compound & system & method & remark & result \\
\hline
glassy WO$_{3}$ & one H2 molecule, at one cell's bottleneck, centred 3.05 Å from the nearest atom of the undisturbed glass, closest contact H to O 3.07 Å & PBE0-D3(BJ) on r2SCAN+rVV10 geometries & not checked against measurements; a learned potential made the glass; its cells are open ones, with large voids; a lower path may be missing; the top is approximate, as no saddle converged & bottleneck energy of the easiest permeation path through the glass, relative to the permeant in vacuum -0.08 eV \\
a Ge dangling bond (backed by two Ge and one O) with added NH2 near the interface of GeO2 on Ge(001) & 0.8 Å into the Ge from interface 1 & HISS & one site in one model; the site was built around H, so may be tight; a lower structure may be missing; the passivant also bonds to other atoms; its depth differs with its charge; not checked against measurements & binding energy of NH$_{2}$ at the defect relative to a free NH$_{2}$ radical (positive if bound), same charge 0 before and after 3.40 eV; NH$_{2}$ removal energy to a free NH$_{2}$ radical with E$_{F}$ at the germanium valence-band maximum 3.33 eV; E$_{b}$ (>0 bound, free NH$_{2}$ radical reference) at midgap E$_{F}$ of Ge 3.40 eV; energy released on binding a free NH$_{2}$ radical, Fermi level at the conduction band minimum of Ge 2.99 eV \\